Computed values

LDA run on Ag2InSe2S [Cc], (010) surface, 18.7 Å film (remark: doubtful: it includes the strain energy of another functional's geometry) finished: surface energy = 0.57 J/m2
MACE-MPA-0 (machine-learned potential) run on ordered Sc₀.₅Ga₀.₂₅Al₀.₂₅N [I-4], Nᵢ⁰ center, 32-atom supercell, elemental reference states finished: formation energy = 1.77 eV
HSE06 run on Sr3Pt4Zn4 [I-43m] finished: Poisson's ratio (Hill average) = 0.365
PBEsol run on K2Mn3S4 [P2/c], neutral Mn vacancy (site 2 of 2), 36-atom cell, from the pure elements (remark: not the ground state) finished: formation energy = 0.12 eV
r2SCAN run on Sc₆Zr₂O [C2/m] finished: shortest distance between two atoms = 2.186 Å
LDA run on CaPt₃B [P-6m2], Ga_B center, site fraction 1/6 finished: density of states within about 0.4 eV of the Fermi level = 0.256 states/eV per atom
r2SCAN run on CrRh₃ [Pm-3m], Cu_Cr center, site fraction 1/8 finished: density of states within about 0.4 eV of the Fermi level = 0.967 states/eV per atom, spin polarisation near the Fermi level = 21.92 %, net spin moment of the cell = 11.39 μB, largest spin moment on one atom = 2.859 μB
rev-vdW-DF2 run on LaPd₈Cu₄ [C2/m], Pdᵢ⁰ center, supercell size: 26 atoms finished: density of states within about 0.4 eV of the Fermi level = 0.682 states/eV per atom
r2SCAN run on MgNbPt2 [P4/mmm], neutral Nb-on-Mg antisite, 32-atom cell finished: density of states within about 0.4 eV of the Fermi level = 0.519 states/eV per atom
PBEsol+SOC run on DyOs₂Si₂ [I4/mmm] finished: density of states within about 0.4 eV of the Fermi level = 1.390 states/eV per atom, largest spin moment on one atom = 4.590 μB, largest orbital moment on one atom, in size = 2.577 μB
r2SCAN run on Ni₃Ge₄ [C2/m], (0 0 1) face, slab thickness = 9.3 Å finished: surface energy = 1.26 J/m2
r2SCAN run on Ta₂Ti₂Mo₅ [Fmm2] finished: density of states within about 0.4 eV of the Fermi level = 0.924 states/eV per atom, energy of mixing from Ti4Mo5 and Ta4Mo5 in the Fmmm structure = 5.253 meV/atom
HSE06 run on SnF₃ [Fm-3m], Al_Sn center (site 2 of 2), site fraction 1/8 (remark: doubtful: it includes the strain energy of another functional's geometry) finished: substitution energy = -2.28 eV
HSE06 run on Ca2RuNiGe2 [P-4m2], neutral Ge-on-Ca antisite, 24-atom cell finished: density of states within about 0.4 eV of the Fermi level = 0.380 states/eV per atom
PBEsol run on In₃Se₄ [C2/m] finished: volume = 25.7 Å³/atom
r2SCAN run on ordered Mg₀.₄Cd₀.₂Zn₀.₄Se [R3m], (11-20) face, slab thickness = 8.2 Å finished: electron affinity = 3.61 eV
PBEsol run on ordered Mg₀.₄Zn₀.₆S₀.₂Se₀.₈ [Cm], (0 1 0) face, slab thickness = 4.0 Å finished: electron affinity = 3.32 eV
HSE06 run on Ba₄P₂O [Cmce], (1 1 0) face, slab thickness = 13.0 Å finished: calculated smallest direct gap = 1.442 eV
mBEEF run on chalcopyrite copper aluminium disulphide, Te_Al center, site fraction 1/8 finished: calculated widest gap near the Fermi level = 0.558 eV, calculated gap between filled and empty levels = 0.000 eV [experiment: undoped CuAlS2 (chalcopyrite, I-42d): band gap 3.5 eV (298 K)]
PET-OMAD-S (machine-learned potential) run on Y₂Pt₂Bi [P4/mbm] finished: volume = 22.0 Å³/atom
MACE-MPA-0 (machine-learned potential) run on ordered Cs₀.₂₅Li₀.₇₅Ta₀.₂₅Nb₀.₇₅S₃ [R-3] finished: volume = 20.6 Å³/atom
r2SCAN run on ordered Mg₀.₂Cd₀.₄Zn₀.₄S [Cm] finished: volume = 22.3 Å³/atom
HSE06 run on Ti₄CrGa₃ [I4/mmm] finished: density of states within about 0.4 eV of the Fermi level = 0.522 states/eV per atom
PBEsol run on Fe₂Pt₉Zn [P4/mmm], Pt_Zn⁰ center, supercell size: 48 atoms (remark: doubtful) finished: net spin moment of the cell = 33.29 μB